Within r²SCAN, an In atom (neighbours O at 2.06, 2.13, 2.28, 2.32 and 2.48 Å; H at 1.80 Å; nearest metal Ga at 3.01 Å; 1.8 Å from the defect) at interstitial H (charge -1; as H on metal; nearest metals In at 1.8 Å, Zn at 2.7 Å, Zn at 2.7 Å, Ga at 2.9 Å and Ga at 3.3 Å) in a-InGaZnO₄ at a low density of 5.24 g/cm³ (remark: not checked against measurements; a learned potential made the glass; usually not the lowest form at this charge; without the cell's charged background, about 0.2 eV higher per unit of positive charge; with the core hole its sign may differ) is found to have an initial-state chemical shift of the In 1s binding energy from its mean in the defect-free film of -0.32 eV and a ΔEB(In 1s, initial state) with respect to the same site in the defect-free cell of -0.62 eV.